Formula & Symmetry & System & Functional & Remark & Result & expt. \\
\hline
Ge1 Hg1 Se1 & P3m1 & - & PBEsol & - & lattice constant a 3.822 angstrom; c 5.486 angstrom; mass per unit volume 8.428 g/cm^3; ⟨dNN⟩ 2.731 angstrom; smallest interatomic separation 2.635 angstrom & - \\
Fe5Pt4Ni & Pmmm & (110) surface, 6.5 Å film & PBEsol & - & net spin moment 1.69 μB per atom & - \\
rocksalt magnesia & - & - & DD-PBE0 & - & calculated largest Eg near the Fermi energy 7.998 eV; calculated energy gap between occupied and unoccupied states 7.998 eV & band gap = 7.7 eV (rock salt) \\
As3 Cd2 P1 Sn2 & Fmm2 & - & r2SCAN & - & volume per atom 27.6 Å³ per atom & - \\
Al5 Ir1 Ni1 Ru3 & P4mm & Ni-site Pt, 1 of 4 replaced & r2SCAN & - & lattice constant a 2.985 angstrom; c 14.73 angstrom; doped-site bond distance d_avg, averaged over the 14 nearest neighbours 2.750 angstrom; lattice volume change on a per-atom basis 0.917 % & - \\
Al2 Cu1 Te6 Zn2 & P1 & - & GAM & doubtful: it includes the strain energy of another functional's geometry & energy of mixing ΔE_mix (reference states: Zn₃Al₂Te₆ and Cu₃Al₂Te₆, both in space group R3) 13.19 meV per atom & - \\
Rh2PdZn9 & P4/mmm & neutral Pd vacancy, 48-atom cell, from the pure elements & SevenNet-0 (machine-learned potential) & - & formation energy E_f 1.49 eV & - \\
Ba4 Ca1 O6 Sr1 & C2/m & - & MACE-MPA-0 (machine-learned potential) & - & Debye temperature ΘD from the average sound velocity 333.1 K & - \\
Bi1 Hf2 Sb1 Ti2 & I4mm & Sb-site Cd, 1 of 5 replaced & HSE06 & - & D(E) averaged from about 0.4 eV below to about 0.4 eV above EF 0.514 states/eV per atom & - \\
(101̄1) Ge2 Mg2 Rh3 surface & R3̄m & 10.9 Å slab & r2SCAN & - & E_surf 1.63 J/m² & - \\
BaSrSe2O6 & R-3 & neutral Se interstitial, 30-atom cell, from the pure elements & r²SCAN+rVV10 & - & formation energy E_f 1.63 eV & - \\
ordered In₀.₇₅Al₀.₂₅N & Pmn2₁ & neutral N vacancy (site 3 of 4), calculated in a cell of 32 atoms & HSE06 & - & calculated largest Eg near the Fermi energy 1.354 eV; calculated energy gap between occupied and unoccupied states 0.000 eV & - \\
FeRuZn6 & Cmcm & - & PET-OMat-S (machine-learned potential) & not the ground state & heat of formation -0.08 eV per atom & - \\
(0 1 0) La1 Ru1 Si2 surface & P2₁/m & 10.2 Å slab & r²SCAN+SOC & - & calculated VBM–CBM gap 0.00 eV & - \\
(1 1 0) Cu1 Rh5 surface & P4/mmm & 7.6 Å slab & rev-vdW-DF2 & - & work function Φ 5.36 eV & - \\
Ni4 Sc3 Y1 & R3̄m & - & PET-OMat-S (machine-learned potential) & - & arithmetic mean of the Voigt and Reuss shear moduli 32.48 GPa; E_Hill 86.96 GPa; C11 152.0 GPa; C12 70.95 GPa; C13 76.99 GPa; C33 89.32 GPa & - \\